Calculated properties

alpha-aluminum oxide, F dopant on an O site neighboring an interstitial H atom, charge +1, spin 1/2, about C1 symmetry, nucleus: Al with 5 O at 1.86 to 1.95 Å, 1 H at 1.93 Å and 1 F at 2.03 Å, 1.93 Å from the atom with the most spin / HSE06 (remark: this charge is never the stable one) / quadrupole coupling eQVzz/h of ²⁷Al: 7.06 MHz / field-gradient asymmetry η: 0.13 / net spin on the atom (in its Voronoi cell): 0.007 electrons / net s spin on the atom (in its PAW sphere): -0.002 electrons / net p spin on the atom (in its PAW sphere): 0.003 electrons / net d spin on the atom (in its PAW sphere): 0.007 electrons